Compound, Symmetry, Case, Functional, Remark, Quadrupole interaction constant eQV_zz/h for zirconium-91 [MHz]
monoclinic zirconium oxide, "P21/c, monoclinic", "Cl(O)–V(O) pair, charge +2, spin 1/2, on the O site with 3 Zr at a mean 2.09 Å and the O site with 3 Zr at a mean 2.09 Å, about C1 symmetry, nucleus: Zr with 5 O at 2.02 to 2.14 Å and 1 Cl at 2.43 Å, 3.61 Å from the atom with the most spin", r2SCAN on HSE06 geometries, "not checked against measurements; the sign means little, as η is near 1", 51.4
HfZrO4, Pc, "Al on Hf's site next to F on O's site, polar orthorhombic phase, Hf and Zr in alternate (001) planes, charge -1, spin 1/2, on the O site with 2 Hf and 1 Zr at a mean 2.11 Å, about C1 symmetry, nucleus: Zr with 7 O at 2.04 to 2.30 Å, 3.55 Å from the atom with the most spin", PBEsol on HSE06 geometries, not checked against measurements, 20.2